Calculated properties

* Al2NP(11-20) slab [P3m1, no. 156], 3.5 Å film: PBE+D3 ionization energy 5.70 eV
* ordered Mg0.375Zn0.625O [Imm2, no. 44], bismuth on the magnesium site (site 2 of 3), 1 in 6: PBE+D3 calculated widest gap near the Fermi level 1.629 eV, calculated gap between filled and empty levels 0.000 eV